First-principles data

Crystal  Space group  Case  experiment  Method  Remark  Formation energy [eV/atom]
manganese iron germanide (Mn₂FeGe₃)  Cmmm, no. 65  -  -  PET-OMat-S (machine-learned potential)  -  -0.18
Sr-La-Co compound SrLaCo  Cmcm, no. 63  -  -  hybrid DFT (HSE06)  -  0.25
Lu₆Al₂CO  P4/mmm, no. 123  2:2 superlattice  -  SevenNet-l3i5 (machine-learned potential)  -  -0.96
Fe-Pd-Pt-Ni compound Fe₃Pd₂Pt₂Ni  I4mm, no. 107  1:1 superlattice  -  MACE-MPA-0 (machine-learned potential)  -  -0.14
Zr4Mn  I4/m  -  -  DFT-LDA  doubtful: it includes the strain energy of another functional's geometry  0.01
hafnium silver nitride (Hf₂AgN)  P6₃/mmc, no. 194  -  -  hybrid DFT (HSE06)  -  -0.87
Al-Co compound AlCo₂  Fd-3m, no. 227  -  -  MS1  doubtful: it includes the strain energy of another functional's geometry  -0.27
Pt2Pd2Ni2AlGa  Pmmm  1 + 1 superlattice  -  DFT (r2SCAN)  doubtful  -0.53
HfZrAl  Amm2  1 + 1 superlattice  -  hybrid DFT (HSE06)  -  -0.28
Ta₂SnMoS₆Se₂  Pm, no. 6  1:1 superlattice  -  rev-vdW-DF2  -  -0.76
AuInGeSe₂S₂  P-4, no. 81  2:2 superlattice  -  DFT (r2SCAN)  doubtful: it includes the strain energy of another functional's geometry  -0.38
potassium zirconium oxide (KZrO₃)  C2/m, no. 12  -  -  rMS-RPBEl  doubtful: it includes the strain energy of another functional's geometry  -2.37
indium gallium aluminum antimonide (In₂GaAlSb₄)  Cm, no. 8  -  -  DFT (PBEsol)  -  -0.07
δ-AuSn  P6₃/mmc, no. 194  -  formation enthalpy -30.5 kJ/mol (hexagonal, 298 K)  MS0  -  -0.30
calcium zinc cadmium phosphide (Ca₂ZnCdP₂)  Cm, no. 8  1:1 superlattice  -  BLYP+D3(BJ)  -  -0.90
barium strontium carbide (BaSrC₄)  C2/m, no. 12  2:2 superlattice  -  PET-OMat-S+D3(BJ) (machine-learned potential)  -  0.01
Ti₂Fe₂Ir₂AlGa  P-4m2, no. 115  1:1 superlattice  -  PET-OMat-S (machine-learned potential)  -  -0.71
CeAgGe  P63mc  -  -  DFT (r2SCAN)  doubtful: it includes the strain energy of another functional's geometry  -0.54
AlSb  P42/mnm  -  AlSb (F-43m): formation enthalpy -50.4 kJ/mol (298 K)  hybrid DFT (HSE06)  -  -0.21
magnesium zirconium titanium oxide (Mg₂ZrTiO₆)  R3, no. 146  1:1 superlattice  -  RPA@r2SCAN  -  -3.27
cobalt nickel tin silicide (Co₂Ni₂SnSi)  Pmc2₁, no. 26  1:1 superlattice  -  MS1  doubtful: it includes the strain energy of another functional's geometry  -0.23
Hf-Zr-Ag-Sn compound HfZrAg₂Sn₄  P4mm, no. 99  -  -  DFT (r2SCAN)  -  -0.23
B11 TiAu  P4/nmm, no. 129  -  -  hybrid DFT (HSE06)  doubtful: it includes the strain energy of another functional's geometry  -0.43
cesium silver copper telluride (Cs₂AgCuTe₂)  P-6m2, no. 187  -  -  PET-MAD-S 1.6 (machine-learned potential)  -  -0.74
BaSrFeRuO₆  F-43m, no. 216  1:1 superlattice  -  LAK  not the ground state; doubtful: it includes the strain energy of another functional's geometry  -2.30
L10 NiPt  P4/mmm, no. 123  -  Pt0.5Ni0.5 (alloy, Fm-3m): formation enthalpy -0.09601 eV/atom (298 K, solid solution, from solid Pt and Ni)  RPA@PBEsol  doubtful: it includes the strain energy of another functional's geometry  -0.10
Zr-Ni-Cu-Al compound ZrNiCuAl  P-3m1, no. 164  -  -  DFT (r2SCAN)  -  -0.53
nickel antimonide (Ni₃Sb)  P6₃/mmc, no. 194  -  Ni3Sb (δ, Pmmn): formation enthalpy -75.3 kJ/mol  PET-OMat-S (machine-learned potential)  -  -0.13
2H-silver gallium oxide  P6₃/mmc, no. 194  -  -  PBEsol+D3  -  -1.45
LaYScGaC  Pmm2, no. 25  2:2 superlattice  -  DFT (r2SCAN)  -  -0.56
hafnium titanium carbide (HfTiC)  R-3m, no. 166  2:2 superlattice  -  PET-OMAD-S (machine-learned potential)  -  -0.68
cesium rhodium sulfide (CsRhS₂)  R-3m, no. 166  -  -  hybrid DFT (HSE06)  -  -0.88